X1-La₂O₅Si; r2SCAN meta-GGA; D_calc 5.46 g/cm^3; signed distance to the hull of all other phases (positive above) -35 meV per atom; cohesive energy 6.95 eV/atom
BBe₃Fe₂ (R3̄m, no. 166); r2SCAN meta-GGA; D_calc 5.12 g/cm^3; signed distance to the hull of all other phases (positive above) 13 meV per atom; cohesive energy 4.72 eV/atom; Fermi-level density of states 0.27 per eV per atom
CoFe₈O₁₆Zn₃ (R3m, no. 160); r²SCAN+U; D_calc 5.29 g/cm^3; signed distance to the hull of all other phases (positive above) 3 meV per atom
Y3Ni4B4C3 (I4/mmm); r2SCAN meta-GGA; D_calc 6.01 g/cm^3; signed distance to the hull of all other phases (positive above) 1 meV per atom; cohesive energy 6.19 eV/atom; Fermi-level density of states 0.29 per eV per atom